DFT results

1. (001)-oriented cubic NiBaSb surface (No. 198), thickness t = 13.6 Å: HSEsol density of states within about 0.2 eV of the Fermi level 0.423 states/eV per atom
2. tetragonal AgMgSr (No. 129): rev-vdW-DF2 density of states within about 0.2 eV of the Fermi level 0.672 states/eV per atom